| compound | space group | method | electronic density of states near the Fermi level (within about 0.2 eV) [states/eV per atom] |
|---|---|---|---|
| Sn2AlPd6 | #189 | HSE06 | 0.264 |